First-principles data

Task: estimate the HSE06 on r²SCAN geometries result for an O atom (bonded to 2 In and 1 Zn; 3.69 Å from the defect) at interstitial H (charge +1; as a hydroxyl; nearest metals Ga at 2.3 Å, Ga at 2.4 Å, In at 2.6 Å, Ga at 3.0 Å and Ga at 3.0 Å) in InGaZnO4 (amorphous, quench rate = 3 K/ps) (remark: such values missed their lab check; a learned potential made the glass).
Answer: nuclear quadrupole coupling constant C_Q of ¹⁷O 6.21 MHz

Q: What does DFT-r2SCAN give for an O atom (bonded to 4 In; to 3 In without the defect; 3.57 Å from the defect) at an O vacancy (charge 0; the missing O was bonded to 3 In and 1 Ga; nearest metals In at 1.9 Å, In at 2.2 Å, In at 2.5 Å, Ga at 3.1 Å and Ga at 3.5 Å) in amorphous In-Ga-O with In:Ga = 3:1 (remark: such values missed their lab check; a learned potential made the glass; it may ionize in a larger cell; includes a lasting rearrangement of the glass; the sign means little, as η is near 1)?
A: The nuclear quadrupole coupling constant C_Q of ¹⁷O is 2.16 MHz and the electric field gradient asymmetry parameter is 0.91.